Au3VSSe3 in R3m by r²SCAN → heat of formation -0.3 eV atom⁻¹
La2GaSi2 in Immm by r2SCAN+D3(BJ) → heat of formation -0.7 eV atom⁻¹
tetragonal digallium pentatelluride in I4/m by rSCAN (remark: doubtful: it includes the strain energy of another functional's geometry) → heat of formation -0.3 eV atom⁻¹
orthorhombic TiZrNi2 in Amm2 by PBEsol → heat of formation -0.4 eV atom⁻¹
tetragonal Sc4HfRu in P4/mmm by r²SCAN → heat of formation -0.2 eV atom⁻¹
Ba2CaRuS6 in I4/m by mBEEF → heat of formation -1.3 eV atom⁻¹
hexagonal YRuZn in P-6m2 by r²SCAN → heat of formation -0.3 eV atom⁻¹
hexagonal Au3In in P63/mmc by r2SCAN+rVV10 → heat of formation -0.1 eV atom⁻¹